Compound, Symmetry, Case, Theory, Remark, Result
Ba3In2As2P2, "C2, monoclinic", -, DFT (PBEsol), -, bulk modulus 42 GPa
Y8Si5C, "I-4, tetragonal", "ε_biax = +2.4% in the (001) plane, all other strains zero", r²SCAN+SOC, -, N(E) within ~0.4 eV of E_F 0.348 states/eV per atom; E_strain 14.84 meV atom⁻¹; avg. in-plane stress (+ = tension) 3.945 GPa
SnHfF6, Fm-3m, -, PET-MAD-S 1.6 (machine-learned potential), without LO-TO splitting, highest Γ-point phonon frequency 619 cm^-1
ordered Na0.5Li0.5SrCl3, "R3, rhombohedral", -, DFT (r2SCAN), -, static dielectric constant 6.9
Cu2AlBS4, "I-4, tetragonal", ε_biax = +1.6% in the (001) plane, optB88-vdW, without LO-TO splitting, highest Γ-point phonon frequency 573 cm^-1
ZnSiN2, R3m, -, r²SCAN+D3(BJ), -, lattice parameter along the a axis 3.044 angstrom; c-axis lattice parameter 15.49 angstrom; ρ 4.867 g/cm3; avg. NN distance r_NN 1.770 angstrom; shortest N–neighbor distance in the first coordination shell 1.640 angstrom; maximum first-shell N–neighbour separation r_max 2.092 angstrom
ordered Ga1.5Al1.5BAs4, "R3m, rhombohedral", -, DFT (r2SCAN), -, softest optical mode frequency at q = 0 (negative if unstable) 35.95 cm^-1; directionally averaged lattice thermal conductivity κ_L at room temperature 20.29 W m-1 K-1; in-plane (⊥ c) lattice thermal conductivity at room temperature 23.93 W m-1 K-1; κ_L along the c axis at room temperature 13.00 W m-1 K-1; average lattice thermal conductivity of the isotopically pure crystal at room temperature 20.57 W m-1 K-1
PbMgSnSe3, "Imm2, orthorhombic", -, revTPSS, -, calculated E_g^dir 0.889 eV
Ba3AsBr3, "Pm-3m, cubic", -, PET-OMat-S (machine-learned potential), -, polycrystalline shear modulus in the Voigt-Reuss-Hill approximation 15.22 GPa; Hill-averaged Young's modulus 37.77 GPa; C11 60.98 GPa; C12 5.98 GPa; C44 10.01 GPa; ν_VRH 0.241
W3MoS7O, "Pm, monoclinic", -, PET-OMAD-S+D3(BJ) (machine-learned potential), -, bulk modulus 82 GPa
Na3AgAu2F6, "C2/m, monoclinic", -, hybrid DFT (HSE06), -, calculated energy gap 3.03 eV
NbRu2In, "Fm-3m, cubic", -, TM, -, E_form -0.34 eV/atom
Ba2TiMnSe6, "P-3m1, trigonal", -, hybrid DFT (HSE06), not the ground state, net magnetization 0.30 μB per atom
W2MoSi6, "Fmmm, orthorhombic", -, optB88-vdW, doubtful: it includes the strain energy of another functional's geometry, E_form -0.23 eV/atom
Si5C, "P-6m2, hexagonal", -1% uniaxial deformation along [1-100], PET-OMAD-S (machine-learned potential), -, average volume per atom 16.4 Å^3/atom
LaPdAgGa2, I-4m2, -, DFT (r2SCAN), -, softest optical mode frequency at q = 0 (negative if unstable) 45.99 cm^-1